Calculated properties

## thermal ALD of Ru on Ru(0001) from Ru(cymene)(tmm), then O2, then NH3, doses: 10 Pa for 2 s then 100 Pa for 10 s then 100 Pa for 10 s, with 5 s purges, cymene: p-cymene, tmm: trimethylenemethane
a mean-field microkinetic model on RPBE//rev-vdW-DF2 (worse than guessing on published processes) results
remark: this model missed its lab check; the model has no sink for the precursor's carbon, so any that stays limits growth; no growth of Ru, with solid RuO2 favoured; that may be false, as this functional puts deposition too far uphill
net Ru GPC at 100 °C: 0.00 atoms/nm²
net Ru GPC at 200 °C: 0.00 atoms/nm²
net Ru GPC at 300 °C: -0.0095 atoms/nm²

## RuCl4/Si2H6 thermal ALD process for RuSi on Ru/Si-terminated RuSi(110) (CsCl structure), doses: 10 Pa for 2 s then 100 Pa for 10 s, with 5 s purges
a mean-field microkinetic model on RPBE//rev-vdW-DF2 (worse than guessing on published processes) results
remark: this model missed its lab check; growth from the precursor alone may be false; some by-products' volatility is assumed; self-limited growth, off the film's composition
net Ru GPC at 100 °C: 2.8 atoms/nm²
net Si GPC at 100 °C: 4.1 atoms/nm²